Formula & Symmetry & Case & Method & Result \\
\hline
monoclinic ordered MoTiSi$_{1.5}$Ge$_{0.5}$ & Pm, monoclinic & -0.5% (001) biaxial strain & PET-OMAD-S (machine-learned potential) & energy relative to the unstrained cell 0.216 meV/atom; mean in-plane stress, positive in tension -0.471 GPa \\
AgNSe2 & Imm2 & - & r2SCAN+D3(BJ) & density 5.817 g/cm³; mean distance to the nearest neighbour 1.891 Å; lattice constant a 2.936 Å; lattice constant b 10.21 Å; lattice constant c 5.329 Å; mean distance from the Se site to its first shell of neighbours 1.817 Å \\
LiC & P63/mmc & - & MACE-MPA-0 (machine-learned potential) & energy relative to the Immm structure 2077 meV/atom \\
CoO & R3m & - & DFT-r2SCAN & net magnetic moment 0.00 μB per atom \\
cubic AlNi$_2$Ru & Fm-3m, cubic & - & DFT-PBEsol & density 8.488 g/cm³; mean distance to the nearest neighbour 2.498 Å; lattice constant a 5.770 Å; mean distance from the Ru site to its 8 nearest neighbours 2.498 Å \\
rhombohedral CdPbSeTe & R3m, rhombohedral & -1% (0001) biaxial strain & RPBE & energy relative to the unstrained cell 1.150 meV/atom; mean in-plane stress, positive in tension -0.618 GPa \\
monoclinic Sn$_2$Mn$_3$V$_3$ & Pm, monoclinic & uniaxial [010] strain of -2% & DFT (LDA) & net magnetic moment 0.32 μB per atom \\
tetragonal FeLi$_2$Te$_2$ & P-4m2, tetragonal & in the ferromagnetic phase & DFT-HSE06 & largest spin moment on one atom 3.592 μB \\